First-principles data

According to r²SCAN+rVV10, a C atom (in a molecule with no bond to the surface; bonded to H and 2 C; one of 5 alike) of intact adsorbed benzaldehyde on amorphous SiO2 with 4.1 OH per nm² (coverage 0.69 per nm²) (remark: one small patch, and a learned potential made the glass; the surface is metastable, as it has a lower form; at best metastable, as a reacted form is lower) has a C–H bond length of 1.08 Å, a r(C-C) of 1.39 Å and a height h above the top non-H atom of the adsorbate-free slab of -0.2 Å. At the r2SCAN level, Mo at the Σ11 (113)[1-10] symmetric tilt grain boundary in fcc Cu (substituting for Cu, 4.72 solute atoms per nm²) (remark: the functionals differ on the solute's moment) shows a magnetic moment at the Mo solute site of 0.52 μ_B. According to r2SCAN, an O atom (bonded to 4 In; 2.96 Å from the defect) at an O vacancy holding one H (charge +1; as H on metal; the missing O was bonded to 3 In; nearest metals In at 2.0 Å, In at 2.1 Å, In at 2.2 Å, In at 3.7 Å and In at 3.7 Å) in amorphous indium gallium oxide with an atomic In:Ga ratio of 3:1 (remark: such values missed their lab check; a learned potential made the glass) has an oxygen-17 quadrupolar coupling C_Q of 3.27 MHz and a η (EFG) of 0.30. At the harmonic transition-state theory on optB88-vdW//rev-vdW-DF2 level, the conversion of adsorbed MoO(C2H5)F3 and adsorbed hydrogen into adsorbed MoOF3 and adsorbed C2H6 on Mo(110) (remark: the same calculation in rev-vdW-DF2 missed its lab check on barriers) shows a log10 of the forward rate constant in s⁻¹ at 200 °C, per site at unit coverages of 1.8, a log10 of the forward rate constant in s⁻¹ at 300 °C, per site at unit coverages of 3.9, a log10 of the forward rate constant in s⁻¹ at 400 °C, per site at unit coverages of 5.4 and a log10 kb (s⁻¹ per site, unit coverages) at 300 °C of 2.7. At the r²SCAN-D4//PBE0-D3(BJ) level, the gas-phase reaction Nb(OtBu)5 → Nb(OtBu)4 + OtBu (remark: not checked against measurements) shows a bond dissociation enthalpy at 298 K of 346.2 kJ/mol. At the LAK on r²SCAN geometries level, a Ga atom (neighbours O at 1.82, 1.82 and 1.86 Å; nearest metal Ga at 2.63 Å; 2.13 Å from the defect) at an O vacancy (charge +1; the missing O was bonded to 2 Ga and 1 Zn; nearest metals Ga at 1.1 Å, Ga at 2.1 Å, Zn at 2.4 Å, Zn at 3.1 Å and Zn at 3.6 Å) in amorphous 1:3:6 indium-gallium-zinc oxide (remark: not checked against measurements; a learned potential made the glass; the isotropic part lacks core polarization; this form is never the stable one in HSE06) shows an isotropic ⁶⁹Ga hyperfine interaction A_iso of 701 MHz, a gallium-69 principal hyperfine value of least magnitude of 633 MHz, a ⁶⁹Ga HFC tensor principal value of intermediate magnitude of 637 MHz and a ⁶⁹Ga hyperfine coupling Azz (largest-magnitude principal value) of 832 MHz. At the r²SCAN-D4//ωB97X-D3(BJ) level, the electron-attachment-induced cleavage of vapor-phase BBrI into neutral BI and the atomic bromine anion (remark: not checked against measurements) shows a 0 K thermochemical threshold energy of 0.04 eV. At the rev-vdW-DF2 level, CH3CH2CH2 on the Al/Co-terminated (110) surface of CoAl shows a sum of net atomic Bader charges over the adsorbate of -0.59 e, a Δφ on adsorption at 0.91 nm² per adsorbate of -0.57 eV and a highest harmonic wavenumber of the adsorbate of 3008 cm^-1. At the RPBE level, an isolated Mo adatom on Pd(100) (remark: the same calculation in r2SCAN+rVV10 missed its lab check on barriers; the adatom is metastable, as it's lower once it enters or rearranges the surface; the program warned about an electronic state; functionals disagree on its spin; the slab's magnetism may be an artefact) shows an adatom migration barrier for hopping in the most favourable direction of 1.541 eV and a barrier for replacement of a surface-layer atom by the adatom (exchange process) of 0.033 eV. At the LAK level, hexagonal LaRhIn in P-62m (r2SCAN structure) shows a ballistic conductance per unit area across the (0001) plane of 0.495 ×10¹⁵ S/m², a ballistic conductance per unit area across the (10-10) plane of 0.335 ×10¹⁵ S/m², a ballistic conductance per unit area across the (11-20) plane of 0.340 ×10¹⁵ S/m² and a ballistic conductance per unit area across the (10-11) plane of 0.485 ×10¹⁵ S/m². According to DD-RSH-CAM, Al-site W in monoclinic YAl3N4 in Cm (an ordered alloy, on the 2a site with 4 N neighbours at a mean 1.96 Å) (remark: not converged with the cell's size; spin-orbit coupling matters here, and is left out; less sure for a partly filled d or f shell; a charge may not be stable) has a transition level ε(1+/0) measured from the VBM of 3.15 eV and a transition level ε(1+/0) measured down from the CBM of 1.12 eV. At the HSE06 level, interstitial Mo in monoclinic HfO2 in P21/c (charge -3, spin 1/2, about C1 symmetry, nucleus: Hf with 7 O at 2.10 to 2.28 Å and 1 Mo at 2.55 Å, 2.55 Å from the atom with the most spin) (remark: hardly checked against measurements for such a metal; this charge is never the stable one; the orbital term is left out, and may be large; the isotropic part lacks core polarization) shows a smallest-magnitude principal value of the ¹⁷⁷Hf hyperfine tensor of 31.4 MHz, an intermediate-magnitude principal value of the ¹⁷⁷Hf hyperfine tensor of 38.1 MHz and a ¹⁷⁷Hf A-tensor eigenvalue of largest magnitude of 53.6 MHz. At the HSE06 on r²SCAN+rVV10 geometries level, the polar Pca2₁ phase of HfO2 with 6.25 cat.% La and F on 3.12% of anion sites (stress-free, one quasi-random Hf30La2O62F2 cell, uniform polarization reversal with oxygen crossing the cation planes, through Pbcm) shows a calculated band-gap energy (at the transition state) of 5.7 eV. At the rev-vdW-DF2 level, the reaction MoCp2* → Mo(cyclo[CCHCHCHCH])(Cp)* + H* on Si-terminated Mo3Si(110) shows a TS C···H distance (bond cleavage) of 1.59 Å, a modulus of the imaginary harmonic frequency of the transition structure on a rigid slab of 999 cm^-1, a net Bader charge on the adsorbate in the activated complex of -0.20 e and a zero-point vibrational energy correction to the forward reaction barrier of -0.11 eV. At the r²SCAN+rVV10 level, a 6-atom silver nucleus on the graphene surface (lowest form found, unreacted with the surface) (remark: this method missed its lab check; the program warned about an electronic state) shows an E_(N−1) + E1 − EN (adsorbed clusters and isolated adatom) of 2.36 eV. According to r2SCAN, an O atom (bonded to 3 In and 1 Zn; 3.74 Å from the defect) at an O vacancy holding two H (charge +2; as one H on metal and a hydroxyl; the missing O was bonded to 3 In and 1 Zn; nearest metals Zn at 2.1 Å, In at 2.1 Å, In at 2.2 Å, In at 2.7 Å and Zn at 2.8 Å) in amorphous indium zinc oxide with an atomic In:Zn ratio of 1:3 (remark: such values missed their lab check; a learned potential made the glass) has an oxygen-17 quadrupolar coupling C_Q of -1.56 MHz and a η (EFG) of 0.45. According to harmonic transition-state theory on optB88-vdW//rev-vdW-DF2, the reaction CN* → C* + N* on Ru/Si-terminated CsCl-type RuSi(110) (remark: the same calculation in rev-vdW-DF2 missed its lab check on barriers) has a log10 of the forward rate coefficient in s⁻¹ at 200 °C of -11.5, a log10 of the forward rate coefficient in s⁻¹ at 300 °C of -7.4, a log10 of the forward rate coefficient in s⁻¹ at 400 °C of -4.6 and a log10 kb (s⁻¹ per site, unit coverages) at 300 °C of -3.3. According to HSE06 on r²SCAN geometries, an O atom (bonded to 3 In and 1 Ga; 2.95 Å from the defect) at an O vacancy (charge 0; the missing O was bonded to 2 In and 1 Zn; nearest metals Zn at 1.6 Å, In at 1.9 Å, In at 1.9 Å, Ga at 3.3 Å and Zn at 3.6 Å) in amorphous phase of InGaZnO4 (3 K/ps quench) (remark: such values missed their lab check; a learned potential made the glass) has an oxygen-17 quadrupolar coupling C_Q of 1.66 MHz. According to r2SCAN, an O interstitial in cubic tungsten in Im-3m (under 1 bar each of H2O and H2, if no compound forms) (remark: this method missed its lab check on heats of solution) has a log₁₀ solubility of O (O/host atomic ratio) at 100 °C of -44.8, a log₁₀ solubility of O (O/host atomic ratio) at 400 °C of -25.6 and a log₁₀ solubility of O (O/host atomic ratio) at 800 °C of -16.5. According to B2GP-PLYP-D3(BJ)//ωB97X-D3(BJ), cleavage of the InH(OH2)–H bond in gas-phase InH2(OH2) (remark: not checked against measurements) has a bond cleavage energy at 0 K of 1.38 eV. According to r²SCAN with HSE06 band edges, Sc-site As in monoclinic ordered Sc0.125Al0.875N in Cm (an ordered alloy) has a ZPL position for hole capture by a center of charge 0 of 3.24 eV, a dFC (hole capture, initial charge state 0) of 1.22 eV, an average phonon energy ⟨ħω⟩ for hole trapping at a defect of charge 0 of 57 meV, a Huang–Rhys factor (lower bound) for hole capture in the 0 charge state of 21.4, a classical barrier ΔEb for non-radiative hole capture in the 0 charge state of 0.84 eV and a full width at half maximum of the emission band at 300 K for hole capture at charge 0 of 0.69 eV. According to PBE0-D3(BJ)//ωB97X-D3(BJ), dissociative electron attachment to gas-phase Ir(N2) giving Ir⁻ + N2 (remark: not checked against measurements) has a 0 K thermochemical threshold energy of -0.37 eV. At the ωB97M-V/SMD//B3LYP-D4 level, the aqueous-phase oxidation of SiHF2-GeH3 (a cluster representing SiGe) at the Si-Ge bond by the HO2⁻ ion (3 further explicit waters, etchant at 1 mol/L, multistep oxidation) (remark: this method missed its lab check; no saddle was found, so a constrained structure stands in for it) shows an electronic energy ΔE of the first TS (formation of the silicon-oxygen bond) with the isolated reactants as zero of -25.7 kJ/mol. At the r2SCAN level, Ni-site vanadium in cubic nickel monoaluminide in Pm-3m shows a point-defect relaxation volume from a 216-site supercell calculation of 6.7 Å³, a nearest defect atom–Al distance of 2.56 Å, a Bader charge on the V point-defect atom of 0.03 e and a local magnetic moment of the V defect atom, positive when parallel to the cell's total moment of 2.00 μ_B.